DFT results

## LiNi2Si (space group Fm-3m), (110) surface, 3.9 Å film
mBEEF results
DOS near E_F (about ±0.2 eV): 0.336 states/eV per atom